Within HSE06 on r2SCAN geometries, an In atom (neighbours O at 2.04, 2.07, 2.11, 2.15 and 2.34 Å; nearest metal Ga at 3.25 Å; 5.06 Å from the defect) at an O vacancy (charge +1; the missing O was bonded to 1 In and 2 Zn; nearest metals In at 2.0 Å, Zn at 2.0 Å, Zn at 2.5 Å, In at 3.4 Å and In at 3.4 Å) in amorphous In-Ga-Zn-O (In:Ga:Zn = 1:3:2) (remark: a learned potential made the glass; this form is never the stable one in HSE06) is found to have a net s spin on the atom (in its PAW sphere) of 0.001 electrons, a net p spin on the atom (in its PAW sphere) of 0.000 electrons and a net d spin on the atom (in its PAW sphere) of 0.000 electrons.